Simulation summary

DFT-LDA gives diiron silicide (P-3m1, trigonal) ((0001) biaxial strain, ε = -1%) a strain energy E_s of 3.764 meV atom⁻¹ and an average of the two in-plane principal stresses (tension taken as positive) of -5.941 GPa.

PET-OMat-S (machine-learned potential) gives URuGa5 (P4/mmm) (+1.6% uniaxial strain along [001]) a strain energy E_s of 1.372 meV atom⁻¹ and an axial stress under uniaxial loading (tensile positive) of 1.483 GPa.

SevenNet-l3i5 (machine-learned potential) gives FeNi4Zn3 (P4/mmm, tetragonal) ((001) biaxial strain, ε = +1%) a strain energy E_s of 0.616 meV atom⁻¹ and an average of the two in-plane principal stresses (tension taken as positive) of 0.796 GPa.

PET-MAD-S 1.6 (machine-learned potential) gives RaPtCl6 (R-3m) (+1.5% biaxial strain in the (0001) plane, other dimensions held) a strain energy E_s of 1.395 meV atom⁻¹ and an average of the two in-plane principal stresses (tension taken as positive) of 0.521 GPa.

Stillinger-Weber (force field) predicts that ordered Zn0.6Hg0.4S0.8Te0.2 (Imm2, orthorhombic) (ε_biax = +1.6% in the (001) plane, all other strains zero) has a strain energy E_s of 6.472 meV atom⁻¹ and an average of the two in-plane principal stresses (tension taken as positive) of 2.649 GPa.

MACE-MPA-0 (machine-learned potential) predicts that cobalt monoboride (I41/amd, tetragonal) (ε_biax = +1% in the (001) plane, all other strains zero) has a strain energy E_s of 2.840 meV atom⁻¹ and an average of the two in-plane principal stresses (tension taken as positive) of 5.687 GPa.

MACE-MPA-0 (machine-learned potential) predicts that Nb3Au (Pm-3n, cubic) ((111) biaxial strain, ε = +3%) has a strain energy E_s of 21.34 meV atom⁻¹ and an average of the two in-plane principal stresses (tension taken as positive) of 6.244 GPa.

PET-MAD-S 1.6 (machine-learned potential) predicts that rock-salt SnTe (Fm-3m) (-2.4% uniaxial strain along [001]) has a strain energy E_s of 6.326 meV atom⁻¹ and an axial stress under uniaxial loading (tensile positive) of -2.714 GPa.